Compound & Space group & Case & Functional & Remark & Result & lab value \\
\hline
Pd$_3$S & Cmcm, orthorhombic & - & r²SCAN & - & volume 15.8 Å³ per atom & - \\
Mn$_2$CrTe$_3$ & Ibam, orthorhombic & - & r²SCAN & - & calculated band gap 1.17 eV & - \\
CaSn$_4$ & P$\bar{3}$m1, trigonal & - & r²SCAN & - & formation energy -0.27 eV per atom & - \\
Cu2Mn(PO4)2 & P-1 & - & r2SCAN+U & the magnetic order is undecided & largest atomic moment 4.22 μB; magnetisation 0.00 T; lead of parallel spins over the best other order -28 meV per magnetic atom & - \\
WMoN$_4$ & P$\bar{6}$m2, hexagonal & - & HSE06 & - & calculated least direct gap 1.50 eV & - \\
TiNbVSn & P4/nmm, tetragonal & - & r²SCAN & - & largest atomic moment 2.08 μB; magnetisation 0.00 T; size of the spin polarisation at Fermi level 0.00 %; lead of parallel spins over the best other order -150 meV per magnetic atom & - \\
metaboric acid & Pna2$_1$, orthorhombic & - & r2SCAN+rVV10 & - & magnetic moment 0.00 μB per atom & - \\
FeIr$_3$ & I4/mmm, tetragonal & double counting: fixed, kelvin: 600 & r2SCAN+DMFT at 600 K with a fixed double counting & - & magnetic ions' share of the states at the poorer edge of the gap by DMFT, taken as 0 if there is no gap or a wide band sets it 0.00 % & - \\
ScMg$_3$Pd$_4$BiTe$_3$ & P$\bar{4}$3m, cubic & - & r2SCAN+rVV10 & - & calculated band gap 0.00 eV & - \\
L12-ordered Mn$_3$Ir & - & - & r²SCAN & - & density 10.66 g/cm³; cohesive energy 4.57 eV/atom; states at Fermi level 0.374 per eV per atom & density 11070 kg/m³, or 11.07 g/cm³ (L12 (AuCu3 type)) \\
NaCdBi & F$\bar{4}$3m, cubic & - & vdW-DF-cx & - & volume 29.7 Å³ per atom & - \\
Ca$_2$RuO$_5$ & P2$_1$2$_1$2$_1$, orthorhombic & - & r²SCAN & - & volume 12.5 Å³ per atom & - \\
Sr$_2$IrSiSe$_6$ & P2$_1$, monoclinic & - & r²SCAN & - & volume 27.4 Å³ per atom & - \\
ZrMnRu$_4$Ga$_4$ & P4/mmm, tetragonal & - & r²SCAN & - & formation energy -0.42 eV per atom & - \\
AgHg$_3$Si$_2$OF$_{13}$ & R3m, rhombohedral & - & HSE06 & - & calculated least direct gap 1.94 eV; calculated band gap with spin-orbit coupling 1.82 eV & - \\
AuCrTiMoO$_6$ & P1, triclinic & - & r2SCAN+U & - & calculated least direct gap 1.64 eV & - \\
Ca$_5$YNi$_3$O$_{12}$ & C2, monoclinic & - & r²SCAN & - & largest atomic moment 1.88 μB; magnetisation 0.00 T; lead of parallel spins over the best other order -4 meV per magnetic atom & - \\
lanthanum dialuminide & I4$_1$/amd, tetragonal & - & r²SCAN & - & formation energy -0.50 eV per atom & LaAl2 (Fd-3m): formation enthalpy -150.62 kJ/mol (298 K) \\
BaTaAg & Pmma, orthorhombic & - & r²SCAN & the magnetic order is undecided & largest atomic moment 0.05 μB; magnetisation 0.01 T; size of the spin polarisation at Fermi level 0.00 % & - \\
Bi$_2$PtO$_6$ & P2$_1$/c, monoclinic & - & r2SCAN+rVV10 & - & magnetic moment 0.00 μB per atom & - \\
Cu3InO3 & P2/c & - & r²SCAN & - & volume 13.0 Å³ per atom & - \\
ZrPdB & P321, trigonal & - & r²SCAN & - & density 8.47 g/cm³; energy above competing phases 38 meV/atom; cohesive energy 6.22 eV/atom; states at Fermi level 0.29 per eV per atom & - \\
potassium peroxydicarbonate & P2$_1$2$_1$2, orthorhombic & - & r²SCAN & - & magnetic moment 0.00 μB per atom & - \\
Hf2TaC & P-3m1 & - & r²SCAN & - & volume 16.8 Å³ per atom & - \\
Mn4IrGa & Amm2 & - & r²SCAN & - & bulk modulus 117 GPa & - \\
L10 NiCu & - & - & PBEsol & - & bulk modulus 201 GPa & - \\
Ni$_2$Sc$_2$Te$_5$ & C2/m, monoclinic & - & r2SCAN+rVV10 & - & density 6.02 g/cm³; energy above competing phases 122 meV/atom; cohesive energy 4.19 eV/atom; states at Fermi level 0.31 per eV per atom & - \\
SrCoO2F & P-1 & no spin & r2SCAN+U & - & density 5.18 g/cm³ & - \\
In$_2$V$_2$Te$_5$ & Cmcm, orthorhombic & - & r2SCAN+rVV10 & - & formation energy -0.44 eV per atom & - \\
GeTeSe4 & R-3m & - & r2SCAN+rVV10 & - & density 5.22 g/cm³; energy above competing phases 137 meV/atom; cohesive energy 2.92 eV/atom; states at Fermi level 0.23 per eV per atom & - \\
Na$_3$SrCrW$_2$ReO$_{12}$ & P2/c, monoclinic & - & r2SCAN+U & - & magnetic moment 0.00 μB per atom & - \\
NbSiO4 & C2 & - & r2SCAN+rVV10 & - & density 4.22 g/cm³; energy above competing phases 41 meV/atom; cohesive energy 6.74 eV/atom & - \\